First-principles data

adsorbate-free Co(0001), W atom (in F4W; bonded to 4 F, and to Co of the surface) of the adsorbed product of the step WF5* → WF4* + F* (earlier: WF6 dissociates at its bond to F), 1.19 nm⁻² coverage
functional: r²SCAN+rVV10
remark: the product may have lower forms
minimum bond distance r$_{min}$(W–F): 1.85 Å
largest bonded W–F distance: 1.91 Å
W–Co bond length to the surface: 2.21 Å
height h above the top non-H atom of the adsorbate-free slab: 2.2 Å